Formula  Symmetry  Method  Formation energy [eV/atom]  measured
NiK₄F₆  R3̄c  r²SCAN+U  -2.8  -
C₁₂H₁₂Br₂CdN₂  C2/c  r²SCAN+rVV10  -0.2  -
W3Mo13  Amm2  r²SCAN  0.0  -
AgCu₄Er  F4̄3m  r²SCAN  -0.3  -
BaPdPtBi2  P21/m  r²SCAN+rVV10  -0.7  -
Ag4AuTe5  I4/m  r²SCAN+rVV10  0.0  -
AlReSi  P4/nmm  r²SCAN  -0.5  -
TiO₂  C2/m  r²SCAN  -3.3  TiO2 (rutile, P42/mnm): formation enthalpy = -225 kcal/mol (298 K)
Ag₃Gd₃Ge₂Si  P6̄2m  r²SCAN  -0.6  -
ScBi₂NaO₆  R3  r²SCAN  -1.9  -
Zn₂Ag₃La₄  P3̄m1  r²SCAN  -0.2  -
RbAg2InBr6  R3  r²SCAN+rVV10  -0.9  -
Sn₅Ni₄Mg  C2/m  r²SCAN  -0.1  -
Zn₂Zr₃Y₂  R3m  r²SCAN  -0.2  -
Cr₂Ti₃Si₃  P6₃/mcm  r²SCAN  -0.6  -
MnScGe  P4/nmm  r²SCAN  -0.7  -
Sn₆NiTm₂  Cmmm  r²SCAN  -0.4  -
In₃Ti  I4/mmm  r²SCAN  -0.1  -
Ca₂NaBr₅  Cmcm  r²SCAN+rVV10  -2.1  -
Pd₂AsO₄  P1̄  r²SCAN  -0.7  -
Ag₂CuPd₅  I4/mmm  r²SCAN  0.0  -
NbTa₂S₆  C2/m  r²SCAN+rVV10  -1.2  -
C16H26Cl2CoN2O2  P-1  r²SCAN+rVV10  -0.3  -
YTa(PO4)2(SO4)  Cc  r²SCAN  -2.6  -
Tl₂TeI₄Cl₂  C2/m  r²SCAN+rVV10  -0.6  -
Ca2CuScO3Se  P4/nmm  r²SCAN  -2.7  -
NiPdAs6  C2/m  r²SCAN  -0.2  -
K(NH3)2S  C2/c  r²SCAN+rVV10  -0.5  -
FeMoAs₂  Pmc2₁  r²SCAN  -0.1  -
NpRbI₂Br₆  P1̄  r²SCAN+rVV10  -1.2  -
YMg3Cu8  R3m  r²SCAN  -0.2  -
Tl5TaSe6  C2/m  r²SCAN+rVV10  -0.5  -